compound	symmetry	case	method	remark	result
GeS3Y4	R-3m, rhombohedral	-	r²SCAN+rVV10	-	elongation ratio of the Wulff shape 1; Wulff shape flatness 1.02; Wulff area fraction of the main facet family 97 %; average surface energy of the equilibrium crystal shape 0.88 J m-2; formation energy of a 5-nanometer particle -1.832 eV per atom; sphericity of the equilibrium crystal shape 0.81
Pr3Sn	Pm-3m, cubic	-	RPA on RPBE's orbitals, for r²SCAN's lowest face	-	RPA surface energy 1.25 J m-2
CrGe17N18Zr36	Amm2, orthorhombic	-	GGA-PBEsol	the magnetic order is undecided	site magnetic moment (max.) 2.61 Bohr magnetons; magnetic polarization J 0.00 T; absolute value of the spin polarization at EF 0.00 %; energy by which FM order is favored over the best competing order -3 meV per magnetic atom
Sc3Te	Cmcm	-	r²SCAN+rVV10	-	E_f -0.7 eV per atom
NTi6Zn2	P-3m1, trigonal	spin-unpolarized	r2SCAN meta-GGA	-	E_f -0.6 eV per atom
GaMoO3	P21/m, monoclinic	-	r²SCAN+U+rVV10	-	V/N 13 Å^3/atom
TaV5C6	C2/m	-	r2SCAN meta-GGA	-	density ρ 7.52 g/cc; decomposition energy (negative if stable) 84 meV per atom; cohesive energy of the solid 6.95 eV per atom; electronic DOS g(EF) 0.42 per eV per atom
MgBeTe2	I-42d	-	a search for surface states (r²SCAN)	may differ on a face or cut of like energy	calculated band gap narrowing due to unoccupied surface states 0.00 eV; calculated band gap narrowing due to occupied surface states 0.00 eV; calculated portion of the bandgap spanned by surface states 0.00 eV
YHf3N4	Cmmm	-	r2SCAN meta-GGA	-	magnetic moment per atom 0.0 μB/atom
tetragonal Ge3Nb5	-	-	r2SCAN meta-GGA	-	ΔE for the lowest-energy site swap of two unlike atoms 3.65 eV
Ba2O8Ti3	C2/m, monoclinic	-	r2SCAN meta-GGA	-	magnetic moment per atom 0.0 μB/atom
Br6Cu2Tl3	I4/mmm, tetragonal	-	r2SCAN meta-GGA	-	magnetic moment per atom 0.0 μB/atom
MoN2Ti (10-13) surface	P63/mmc, hexagonal	-	r2SCAN meta-GGA	-	E_vac − EF 3.6 eV
Ge2ZnZr	P4/nmm, tetragonal	-	r2SCAN meta-GGA	-	bulk modulus B 112 GPa
KO6SrTa2	P4/mmm, tetragonal	-	r²SCAN+rVV10, with faces that a learned potential relaxed and DFT didn't	-	E_form of a 5 nm particle from MLFF-relaxed slabs not re-relaxed in DFT -2.984 eV per atom
CaNiO3 (10-10) surface	P6322, hexagonal	-	r²SCAN+U	-	cation-site H2O adsorption energy -1.11 eV; cation-site NH3 adsorption energy -0.92 eV; adsorption energy difference (H2O minus NH3) at a metal or metalloid cation site -0.19 eV